{"formula": "Ta4SnC2P", "case": "thin (11-20)-oriented layer, about 8 Å thick (on the ordered crystal's own axes), with Ge for the outermost Sn", "xc": "DFT-PBEsol", "D(E) averaged from about 0.2 eV below to about 0.2 eV above EF [states/eV per atom]": 0.601}
{"formula": "Nb6PtGa(100)", "sg": "I4/mmm, tetragonal", "case": "9.5 Å film", "xc": "hybrid DFT (HSE06)", "remark": "doubtful", "D(E) averaged from about 0.2 eV below to about 0.2 eV above EF [states/eV per atom]": 0.875}
{"formula": "Sc3RhCo2Ge3(010)", "sg": "Amm2, orthorhombic", "case": "5.5 Å film", "xc": "HISS", "D(E) averaged from about 0.2 eV below to about 0.2 eV above EF [states/eV per atom]": 0.302, "spin polarization near the Fermi level [%]": 6.74, "largest atomic spin magnetic moment [Bohr magnetons]": 1.882}
{"formula": "TiNbMo2(110)", "sg": "Fm-3m, cubic", "case": "4.5 Å film", "xc": "DFT-PBEsol", "D(E) averaged from about 0.2 eV below to about 0.2 eV above EF [states/eV per atom]": 1.414}